DFT results

When CaHfGeO5 [C2/c] (+3% biaxial strain in the (001) plane, other dimensions held) is calculated with HSE, the theoretical band-gap energy is 5.35 eV.